DFT results

compound, symmetry, method, remark, maximum zone-center phonon frequency (no LO-TO splitting) [cm-1]
AlCuO6Ti2, R3, MACE-MPA-0 (machine-learned potential), without LO-TO splitting, 674